Calculated properties

Within HSE06 hybrid DFT, an O vacancy near the interface of orthorhombic HfO2(100) on amorphous SiO2 (0.3 Å into the orthorhombic HfO2 from interface 1, at a site bonded to 2 Hf + 1 Si) (remark: one site in one model) is found to have a net spin moment, q = -2 of 0.00 μ_B and a minimum Si-Hf distance across the vacancy (q = -2) of 2.59 Å. Within HSE06 hybrid DFT, near-interface N_O in an a-SiO2/a-InGaZnO4 stack (6.5 Å into the amorphous InGaZnO4 from interface 1, at a site bonded to 1 Ga + 1 In + 1 Zn) (remark: one site in one model) is found to have a net spin moment, q = 0 of 1 μ_B, a shortest bond length of the N atom, to Ga, charge state 0 of 1.899 Å, an intrinsic atomic orbital charge, N atom, q = 0 of -0.83 e and a highest Hirshfeld atomic spin density, on N, q = 0 of 0.79 μ_B.